Computed values

We ran transition-state theory on rev-vdW-DF2//r2SCAN+rVV10 on the reaction Si2H6(g) → SiH3* + SiH3* (dissociative adsorption; SiH3 goes to the Si atom and SiH3 to the Ga atom) at the two atoms of one dimer (bare Si and bare Ga) on otherwise H-covered Si(001)-2×1 (2.36 nm² cell) (remark: r2SCAN+rVV10 missed its lab check on barriers) and found that its log₁₀ of the first-order rate constant for reaction from the adsorbed state, in s⁻¹, at 800 °C is 10.2 and its log₁₀ of the first-order rate constant for reaction from the adsorbed state, in s⁻¹, at 1000 °C is 10.6. When the gas-phase reaction Fe(chd)(CO)3 → Fe(CO)3 + chd (chd: 1,3-cyclohexadiene) is calculated with a collision-limit estimate on PBE0-D3(BJ) (remark: not checked against measurements), the log10(k∞,max/s⁻¹) at 200 °C is -3.5, the log10(k∞,max/s⁻¹) at 300 °C is 0.8 and the log10(k∞,max/s⁻¹) at 400 °C is 3.9. When the gas-phase dissociative ionization e⁻ + GaH2Ph → GaH2 + Ph⁺ + 2 e⁻ is calculated with r2SCAN-D4//ωB97X-D3(BJ) (remark: not checked against measurements), the thermodynamic threshold energy at 0 K is 11.69 eV. We ran LAK on r2SCAN geometries on a Ga atom (neighbours O at 1.83, 1.84 and 1.87 Å; nearest metal Zn at 2.95 Å; 1.78 Å from the defect) with the most spin in its sphere at an O vacancy (charge +1; the missing O was bonded to 1 Ga and 2 Zn; nearest metals Ga at 1.8 Å, Zn at 2.0 Å, Zn at 2.4 Å, Zn at 3.5 Å and Zn at 3.7 Å) in amorphous In-Ga-Zn-O (In:Ga:Zn = 1:1:2) (remark: a learned potential made the glass; this form is never the stable one in HSE06) and found that its s-orbital spin population in the atom's PAW sphere is 0.075 electrons, its l = 1 projected spin population in the atom's PAW augmentation sphere is 0.083 electrons and its net spin of d character in the atom's projector augmented-wave sphere is 0.010 electrons. When the recoil ejection of Al from the surface of bare Al(100) (kick 50° from the outward normal at a random open azimuth to the Al atom, which has 8 Al-Al bonds to the surface and is outermost, 1.27 nm² cell at 0 K, one trajectory after a recoil of 7.923 eV) is calculated with r2SCAN molecular dynamics, the peak retarding force on the recoiling aluminum atom is 1.20 eV/Å, the upward displacement of the Al atom at maximum force is 3.33 angstrom, the polar angle of the outgoing velocity as the Al comes free is 69 deg, the kinetic energy of Al parallel to the surface at the moment of escape is 3.21 eV, the E_kin of the slab at the instant the ejected Al clears the surface is 0.22 eV and the maximum substrate atom displacement at the moment of Al escape is 0.37 angstrom. We ran RPBE//rev-vdW-DF2 on CCC adsorbed on Si-terminated NbSi2(10-12) (remark: the same calculation in rev-vdW-DF2 missed its lab check; the surface itself rearranges) and found that its reaction energy of formation from gaseous CH₄ and gaseous H₂ is 5.18 eV. We ran DFT (r2SCAN) on C on O's site next to interstitial Li in alpha-quartz SiO2 (P3221) (charge 0, C1 symmetry, local vibrational mode: the highest of 2 found about its light atoms, in a phonon gap) (remark: further local modes may be missing) and found that its mode kinetic energy fraction on the defect C is 0.76, its kinetic energy fraction of the mode localized on a Si neighbor at 1.82 Å from the defect C is 0.10, its kinetic energy fraction of the mode localized on a Si neighbor at 1.83 Å from the defect C is 0.08 and its inclination to the c axis of the motion of the carbon atom in the defect is 54 deg. We ran rev-vdW-DF2//r2SCAN+rVV10 on the reaction HfCl4 → HfCl3* + Cl* at a full inhibitor layer of butanethiol (bound by BuSH → C4H9S* + ½ H2; 6.1 per nm²), less one molecule per cell, on clean cobalt (0001) surface (1.47 nm² cell) (remark: not checked against measurements) and found that its reaction energy from the separated reactants to the adsorbed products is -0.23 eV. We ran r2SCAN+rVV10//rev-vdW-DF2 on the decomposition of adsorbed NH₂NH to adsorbed NHNH and adsorbed H on the nitrogen-terminated (101̄1) face of ε-TaN (remark: not checked against measurements) and found that its reaction energy with each species adsorbed separately is -1.73 eV. When P_In in zincblende InSb is calculated with DD-RSH-CAM (remark: a charge may not be stable; a lower state may be missing; this method missed its lab check), the highest stable defect charge state is 2 e. We ran one-shot HSE06 on r2SCAN+rVV10 orbitals and geometries on a free-standing (111) film of 3 cation layers cut from polar orthorhombic (Pca21) ZrO2 (polar axis c, with 1 × (OH⁻ added on the positive face and H⁺ added on the negative face) per 46 Å² cell) (remark: not checked against measurements) and found that its surface formation energy (mean of both faces, relative to the crystal and free H2O at 0 K) is 0.9 J/m2, its total energy referenced to the bulk monoclinic (P21/c) crystal and isolated H₂O molecules at T = 0 K is 499.7 meV per cation, its ΔE_bulk of the parent phase relative to the m-phase (P21/c) is 62.4 meV per cation and its total-energy change per pair of compensating surface charges, relative to the bare film, with H₂O consumed (negative if favored) is -1.564 eV. We ran DFT (r2SCAN) on a Zn atom (bonded to 4 O; 3.75 Å from the defect) at an O vacancy holding one H (charge -1; as H on metal; the missing O was bonded to 1 In, 1 Ga and 1 Zn; nearest metals In at 1.7 Å, In at 2.0 Å, In at 2.3 Å, Zn at 2.3 Å and Zn at 3.7 Å) in amorphous In-Ga-Zn-O (In:Ga:Zn = 5:1:6) (remark: not checked against measurements; a learned potential made the glass; the structure isn't a minimum in HSE06; metals trap two of the electrons, and in HSE06 such forms are almost never as stable as charge +1; without the cell's charged background, about 0.2 eV higher per unit of positive charge; with the core hole its sign may differ) and found that its Zn 1s XPS binding energy shift (initial-state approximation) referenced to the mean of all Zn sites in the defect-free film is 0.05 eV and its Zn 1s binding energy shift in the initial-state approximation, relative to the same atom without the defect is -0.12 eV. When the reaction [C5H7O2]* + HfCl4 → Cl* + [C5H7O2]HfCl3* at a full inhibitor layer of acetylacetone (enol) (bound by Hacac + OH* → C5H7O2* + H2O; 3.3 per nm²) on non-crystalline HfO₂ with 6.7 surface OH groups per square nanometer (1.19 nm² cell, gas at 10 Pa) is calculated with transition-state theory on rev-vdW-DF2//r2SCAN+rVV10 (remark: not checked against measurements; from a constrained structure, not a true saddle; in the adsorbed product the ligand only bridges to the surface; one patch of a glass that a learned potential made; the product can fall back, so it assumes a further step that takes 1 s; the top may be a constrained point on the way into the layer; with estimated vibrations), the log₁₀ of the net reaction rate per surface site (s⁻¹) at 150 °C, side reactions ignored is 1.0, the log₁₀ of the net reaction rate per surface site (s⁻¹) at 250 °C, side reactions ignored is -0.1 and the log₁₀ of the net reaction rate per surface site (s⁻¹) at 350 °C, side reactions ignored is -2.4. We ran DFT (PBEsol) on Hf₀.₅Zr₀.₅O₂, polar orthorhombic Pca21 structure, O sublattice 1.56% vacant with no charge compensation (stress-free, one quasi-random Hf16Zr16O63 cell, uniform polarization reversal with oxygen crossing the cation planes, through Pbcm) (remark: the same calculation in r2SCAN+rVV10 missed its lab check; real films switch at far lower fields) and found that its intrinsic coercive field from the maximum slope of the switching path, forward is 15.3 MV/cm and its intrinsic coercive field for backward switching, from the steepest slope of the energy path is 15.3 MV/cm. We ran ωB97M-V//ωB97X-D3(BJ) on gaseous AlCl(OH)2 (name: chlorodihydroxoaluminium) and found that its energy change of the cation on relaxation from the neutral geometry is -0.83 eV. We ran ωB97M-V//ωB97X-D3(BJ) on the gas-phase reaction e + Au(PF₃) → Au⁺ + PF₃ + 2e (remark: not checked against measurements; unsure, as CCSD(T) disagrees) and found that its thermodynamic threshold energy at 0 K is 9.53 eV. When a surface Zn atom (bonded to 3 O, and to N of the adsorbate; 1.7 Å below the adsorbate-free surface's top heavy atom) beside intact adsorbed N2O on bare amorphous InGaZnO4 (coverage 0.86 per nm²) is calculated with r2SCAN ΔSCF on r2SCAN+rVV10 geometries (remark: its lab check passed, but had no case like this; one small patch, and a learned potential made the glass; its calibration, in a metal, may not carry over), the BE(Zn 2p3/2) relative to E_vac of the surface prior to adsorption (single-line experimental calibration) is 1027.85 eV. When wurtzite GaN with Mg on 4.17% of the cation sites and O on 4.17% of the anion sites (stress-free, one quasi-random Ga46Mg2N46O2 cell) is calculated with DFT (PBEsol) (remark: not checked against measurements), the kt2 (electromechanical coupling) is 1.7 %. When Na_Si in zincblende SiC (neutral, 3 unpaired electrons, 1e20 defects/cm³, 300 K, relaxation-time approximation) is calculated with r2SCAN + T-matrix and Boltzmann transport (remark: this method missed its lab check; leaves out scattering by the defect's spin or reorientation; may not be converged in the phonon mesh; the change in the bonds probably reaches beyond the atoms calculated), the phonon frequency at 50% cumulative lattice thermal conductivity is 2.1 THz and the phonon mean free path at 50% cumulative thermal conductivity is 2400 nm. When Al-doped Si₃Ge (P-4m2, 2.08% of Ge sites substituted, 2.5×10²⁰ cm⁻³) (ordered alloy, periodic array of neutral dopants, at the undoped r2SCAN lattice, no spin-orbit coupling) is calculated with DFT (r2SCAN) (remark: not checked against measurements), the valence band maximum relative to the Fermi level in the undoped crystal with the same hole density and a uniform neutralising background is 0.147 eV. We ran DFT (r2SCAN) on V_Ga–O_P in cubic GaP (in its lowest form at each charge) (remark: not checked against measurements) and found that its lowest of the three principal elastic dipole components, charge -1, Fermi level pinned to the VBM (positive = lattice dilation) is -19.5 eV, its elastic dipole tensor, middle principal component, q = -1, EF at VBM, positive if the defect expands the lattice is -13.6 eV and its P1 in the -1 charge state for EF = Ev (elastic dipole principal values ordered P1 ≥ P2 ≥ P3, positive for dilatation of the crystal) is -5.0 eV. When MoO2Cl2 adsorbed on a full inhibitor layer of hexafluoroacetylacetone (enol) (bound by Hhfac → C5HO2F6* + ½ H2; 2.6 per nm²), less one molecule per cell, on clean molybdenum (110) surface (1.54 nm² cell) is calculated with transition-state theory on r2SCAN+rVV10 (remark: not checked against measurements; with estimated vibrations), the Arrhenius activation energy of molecular desorption at 400 °C is 3.87 eV, the log10 of the frequency factor for molecular desorption in s⁻¹ at 400 °C is 18.2, the 250 °C rate constant for desorption as the intact molecule, as log10(k/s⁻¹) is -19.2, the 400 °C rate constant for desorption as the intact molecule, as log10(k/s⁻¹) is -10.8 and the 550 °C rate constant for desorption as the intact molecule, as log10(k/s⁻¹) is -5.6. When the reaction [S]* + Mo(C6H6)2 → [S]Mo(C6H6)* + C6H6 at a full inhibitor layer of butanethiol (bound by BuSH → C4H9* + S* + ½ H2; 2.7 per nm²) on bare W(110) (1.48 nm² cell, gas at 10 Pa) is calculated with transition-state theory on r2SCAN+rVV10 (remark: not checked against measurements; a structure isn't fully relaxed; an unconfirmed saddle; with estimated vibrations), the log₁₀ of the net reaction rate per surface site (s⁻¹) at 150 °C, side reactions ignored is -18.4, the log₁₀ of the net reaction rate per surface site (s⁻¹) at 250 °C, side reactions ignored is -15.0 and the log₁₀ of the net reaction rate per surface site (s⁻¹) at 350 °C, side reactions ignored is -12.7. We ran PBE0-D3(BJ) on gaseous Ge(dmae)2 (dmae: 2-dimethylaminoethoxo) and found that its μ is 0.20 D, its HOMO energy level is -5.41 eV, its calculated HOMO–LUMO gap is 5.22 eV, its ZPE is 761.0 kJ mol⁻¹, its standard molar entropy S°_m(298 K) is 519 J/(mol K) and its harmonic wavenumber of the strongest infrared band is 1150 1/cm. When the vapor-phase elimination of atomic O from POCl₂ to give PCl₂ is calculated with CCSD(T)//ωB97X-D3(BJ) (remark: not checked against measurements), the 0 K bond dissociation energy is 4.80 eV. We ran harmonic transition-state theory on rev-vdW-DF2 on the reaction CH2CHCH* + O* → CH2CHC* + OH* on Ir(111) (remark: this method missed its lab check on barriers) and found that its log10 of the site-normalized forward rate constant in s⁻¹ at unit coverages, 200 °C is 0.6, its log10 of the site-normalized forward rate constant in s⁻¹ at unit coverages, 300 °C is 2.8, its log10 of the site-normalized forward rate constant in s⁻¹ at unit coverages, 400 °C is 4.4 and its lg(k_rev/s⁻¹) at 300 °C, site-normalised, unit coverages is 3.2. We ran harmonic transition-state theory on RPBE//rev-vdW-DF2 on the reaction RhH(PF3)4* → RhH(PF3)3* + PF3* on Si-terminated MnP-type RhSi(011) (axes b < a < c) (remark: the reactant is unbound in this method, so this means little) and found that its log10 k_fwd (s⁻¹) at 200 °C is 1.3, its log10 k_fwd (s⁻¹) at 300 °C is 3.2 and its log10 k_fwd (s⁻¹) at 400 °C is 4.6. We ran r2SCAN+rVV10//rev-vdW-DF2 on the reaction Rh(acac)(CO)2(g) + 1/2 SiH4(g) → Rh(s) + 1/2 SiH3OC(CH3)(CHC(CH3)(O))(g) + 2 CHCOH(g) + 1/2 CO2(g) (acac: acetylacetonate) (remark: this method missed its lab check, putting depositions too far uphill) and found that its reaction energy (electronic) is 5.08 eV, its ΔG_rxn (200 °C, each gas at 1 bar) is 3.75 eV, its ΔG_rxn (300 °C, each gas at 1 bar) is 3.50 eV and its ΔG_rxn (400 °C, each gas at 1 bar) is 3.24 eV. We ran ωB97M-V//r2SCAN+rVV10 on the reaction Al(acac)* + 2 F* → Al vacancy + AlF2(acac)(g) at a top Al atom (originally bonded to 3 F and 3 O) on fluorinated α-Al2O3(0001), with 10.2 F per nm² (in a rebuilt form of the surface, 1.37 nm² cell) (remark: not checked against measurements; the starting site has a lower form; the surface has many rebuilt forms, and lower ones may exist) and found that its energy required for desorption of the etch product is 5.14 eV. When the reaction cyclo[CH(SiH2)CHCHCHCH]* → cyclo[CH(SiH)CHCHCHCH]* + H* on Si-terminated tetragonal MoSi2(112) is calculated with optB88-vdW//rev-vdW-DF2 (remark: not checked against measurements; the surface itself rearranges), the reaction energy with each species adsorbed separately is -0.13 eV. When gaseous BMe(NMe2) (name: (dimethylamido)(methyl)boron) is calculated with ωB97M-V without VV10//ωB97X-D3(BJ), the dipole moment μ is 1.94 D. We ran r2SCAN+rVV10 on Pca2₁ HfO₂ with 6.25% Er on cation sites, compensated by vacancies on 1.56% of O sites ((001) film at -2% biaxial strain, one quasi-random Hf30Er2O63 cell) (remark: not checked against measurements) and found that its cell length a is 5.139 angstrom, its b lattice parameter is 4.931 angstrom and its lattice constant c is 5.140 angstrom.